Simulation summary

The reaction Hf(NMe2)4 → HfC8H24N4(H)* (in which the surface's O-H bond parts, with what it took from the surface in brackets; Hf(NMe2)4 = tetrakis(dimethylamido)hafnium) at a full inhibitor layer of pivalic acid (bound by tBuCOOH + OH* → C5H9O2* + H2O; 3.3 per nm²), less one molecule per cell, on a-HfO2 with a surface OH coverage of 6.7 per nm² (A = 1.19 nm², P = 10 Pa) was studied in transition-state theory on rev-vdW-DF2//r2SCAN+rVV10 (remark: not checked against measurements; a product has no bond to the surface, and might desorb; an unconfirmed saddle; one patch of a glass that a learned potential made; the product can fall back, so it assumes a further step that takes 1 s; with estimated vibrations), where its log10 of the net rate per site in s⁻¹ at 150 °C, for this reaction in the absence of competing ones equals -16.8, its log10 of the net rate per site in s⁻¹ at 250 °C, for this reaction in the absence of competing ones equals -17.6 and its log10 of the net rate per site in s⁻¹ at 350 °C, for this reaction in the absence of competing ones equals -18.1.
Within r2SCAN+rVV10, tetragonal (P42/nmc) HfO2 with Ba on 3.12% of the cation sites and compensating vacancies on 1.56% of the O sites (clamped to the polar phase's (111) plane at -3% biaxial strain, in its own lowest orientation, one quasi-random Hf31BaO63 cell) (remark: the tetragonal cell is distorted, and is tetragonal only on average) is found to have a mean atomic charge of Ba from Bader analysis of 1.53 e, a mean atomic charge of Hf from Bader analysis of 2.72 e and a mean atomic charge of O from Bader analysis of -1.36 e.
Bis(cyclopentadienyl)ruthenium adsorbed on β-Si3N4(0001) with 6.0 OH and 6.0 NH per nm² (1.50 nm² cell) was studied in transition-state theory on rev-vdW-DF2//r2SCAN+rVV10 (remark: not checked against measurements; the slab has a lower form), where its Arrhenius desorption activation energy of the intact molecule at 250 °C equals 0.42 eV, its log10 of the rate coefficient for molecular desorption in s⁻¹ at 150 °C equals 11.7 and its log10 of the rate coefficient for molecular desorption in s⁻¹ at 250 °C equals 12.6.
the aqueous cleavage of the Si-N bond of SiH(NH2)2-NHSiH3 (a cluster model of hydrogen-rich nitride or polysilazane) by F⁻ (microsolvated by 3 extra waters, 1 mol/L etchant, associative route) was studied in ωB97M-V/SMD//B3LYP-D4 (remark: this method missed its lab check; ωB97M-V's Si-N barriers are far below those from measured etch rates), where its gas-phase electronic contribution to the activation free energy at 25 °C equals -25.9 kJ mol⁻¹, its solvation contribution to the Gibbs free energy of activation (implicit solvent, 25 °C) equals 33.3 kJ mol⁻¹, its zero-point correction to the Gibbs free energy barrier at 25 °C equals 5.8 kJ mol⁻¹, its thermal enthalpy part of the Gibbs energy barrier at 25 °C equals -2.2 kJ mol⁻¹ and its −TΔS‡ at 25 °C equals 58.1 kJ mol⁻¹.
Within PBE0-D3(BJ) on r2SCAN+rVV10 geometries, one Kr atom in a-SiBCN containing 8 at.% H (Si28B24N54C8H10 cell) (migration bottleneck in a single cell, within a ring of 8 Si, 3 B and 11 N, nearest atom of the unperturbed glass 1.94 Å from the center, Kr–H the shortest contact at 2.37 Å) (remark: not checked against measurements; the glass is a bond-switching model; counted from a lower form of the glass) is found to have a percolation barrier for diffusion through the glass, measured from the deepest site of 2.32 eV.
Within r2SCAN+rVV10, the band of the Al-O stretch of OH bonded to two Al (one mode per cell) at the reacting site after the step O-H* + MoF6 → O-MoF5* + HF on hydroxylated α-Al2O3(0001) surface with 15.3 bridging OH groups per nm² (supercell cross-section 1.4 nm²) (remark: the product may have lower forms; less sure, as it couples to atoms that were held) is found to have a contribution of the assigned motion to the band of 48 %.
An In atom (bonded to 5 O; 3.38 Å from the defect) at an O vacancy holding two H (charge 0; as two H on metals; the missing O was bonded to 1 In and 2 Ga; nearest metals Ga at 1.6 Å, In at 2.2 Å, Ga at 2.5 Å, Zn at 2.9 Å and Ga at 3.6 Å) in low-density amorphous InGaZnO4 (5.53 g/cm³) was studied in LAK on r2SCAN geometries (remark: such values missed their lab check, which had only other elements; a learned potential made the glass), where its C_Q (e²qQ/h) of ¹¹⁵In equals 157 MHz.
CH3C(C)CHC(CH3)CHO* → CH3C(C)CC(CH3)CHO* + H* on Ru(10-11) was studied in harmonic transition-state theory on r2SCAN+rVV10//rev-vdW-DF2 (remark: the same calculation in rev-vdW-DF2 missed its lab check on barriers), where its log10 of the forward rate coefficient in s⁻¹ at 200 °C equals 6.9, its log10 of the forward rate coefficient in s⁻¹ at 300 °C equals 8.1, its log10 of the forward rate coefficient in s⁻¹ at 400 °C equals 8.9 and its log10 of the reverse rate constant in s⁻¹ at 300 °C, per site at unit coverages equals 3.4.